A Hf atom (in Cl3Hf; bonded to 3 Cl, and to 3 Pt of the surface) of the adsorbed product of the step HfCl4 → HfCl3* + Cl* on clean Pt(111) surface (surface concentration Γ = 0.94 nm⁻²) was studied in PBEsol ΔSCF on r²SCAN+rVV10 geometries (remark: not checked against measurements; the program warned about the relaxation's electronic state; the product may have lower forms; less sure for a transition metal in a compound), where its hafnium 4f7/2 core-electron binding energy shift (ΔCEBE) from Hf bonded to 4 Cl in gaseous HfCl₄, after addition of the work function of the surface without adsorbate equals -2.67 eV.
Within DD-PBE0, fluorine interstitial in a-In₂O₃ (site where it relaxes to a fluoride ion in charge state -1, F coordinated to two In atoms at 2.21 and 2.34 Å, EF at the CBM, relative to ½F₂) (remark: a learned potential made the glass; not checked against measurements; one site in one model) is found to have a formation energy of the defect in the -1 charge state of -2.88 eV.
perovskite CaTiO3 with 1 Ti for Ca and 1 Ca vacancy in 8 formula units (lowest arrangement found, stress-free, space group Pmm2, pseudocubic axes a ≤ b ≤ c, single domain at 0 K and fixed strain) was studied in r²SCAN+rVV10 with PBEsol's Born charges and ε∞ (remark: this method missed its lab check; the cell is polar, so this may be a frozen ferroelectric's response; r2SCAN+rVV10 overestimates undoped CaTiO3's permittivity), where its large-signal εr (E ∥ a, ±1 MV/cm) equals 95.9, its induced polarization along the a axis at E = 1 MV/cm equals 8.41 μC cm⁻² and its Wst (1 MV/cm, E ∥ a) equals 3.99 J/cm³.
the breaking of the Si-N bond in a cluster model of SiCN, Si(NH₂)₃-N(CH₃)₂, on reaction with H₃PO₄ in the aqueous phase (3 additional explicit H₂O, etchant at 1 mol L⁻¹, associative reaction path) was studied in ωB97M-V/SMD//B3LYP-D4 (remark: this method missed its lab check), where its reactant complex (RC) electronic energy relative to infinitely separated reactants equals -115.3 kJ mol⁻¹, its electronic energy ΔE of transition state 1 (hydrogen transfer and Si–O bond formation) referenced to the free reactants equals -89.4 kJ mol⁻¹, its Eel(adduct intermediate) − Eel(separated reactants) equals -186.3 kJ mol⁻¹, its electronic energy change from the isolated reactants to transition state 2 (Si-N bond dissociation) equals -127.4 kJ mol⁻¹ and its E_elec(PC) rel. to isolated reactants equals -182.1 kJ mol⁻¹.